Compound	Symmetry	Case	Theory	Remark	Result
monoclinic Sn3SiSe5O3	C2, #5	-	HSE06	-	theoretical band gap 0.19 eV
tetragonal V8N	P4_2/mnm, #136	(100) face, 4.3 Å film	SevenNet-l3i5 (machine-learned potential)	-	surface formation energy 2.34 J m-2
tetragonal ordered Ta0.1Nb0.9	P4/mmm, #123	(110) face, 4.6 Å film	r2SCAN	-	electronic density of states near the Fermi level (within about 0.2 eV) 1.095 states/eV per atom
tetragonal TaCo2Al5	I4/mmm, #139	(100) face, 3.9 Å film	r²SCAN+rVV10	-	electronic density of states near the Fermi level (within about 0.2 eV) 0.608 states/eV per atom; spin polarization around the Fermi energy -21.42 %; maximum local spin moment 1.339 μ_B
cubic ScAuCuGa	F-43m, #216	-	PBEsol	-	volume 15.8 Å³/atom
FeSi-type RuSi	P2_13, #198	Ir_{Ru}, 1 in 16	BLYP	-	theoretical ε(lowest unoccupied) − ε(highest occupied) 0.000 eV
orthorhombic Ba3Ge4	Immm, #71	(010) face, 10.0 Å film	PBEsol	-	surface formation energy 0.79 J m-2
tetragonal Sc3NiZn2	P4/mmm, #123	(110) face, 6.8 Å film	LDA	-	WF 3.33 eV
tetragonal MnFe4PdNi4	P4mm, #99	Mo_{Fe} (site 1 of 4), 25% Mo	HSE06	doubtful: it relaxed to a cell whose proportions differ from the given one's by over 8%	electronic density of states near the Fermi level (within about 0.4 eV) 0.360 states/eV per atom; spin polarization around the Fermi energy -20.05 %; M_tot per cell 17.76 μ_B; maximum local spin moment 4.196 μ_B
rhombohedral HgMnO3	R-3, #148	-	r2SCAN	-	maximum local spin moment 2.614 μ_B
tetragonal Mg9In2Al	P4/mmm, #123	Ca_{Mg} (site 1 of 4), 1 in 36	LDA	-	ΔE_sub -0.21 eV
tetragonal Ni4Si	I4/m, #87	(110) face, 7.7 Å film	PET-OMAD-S (machine-learned potential)	-	surface formation energy 2.64 J m-2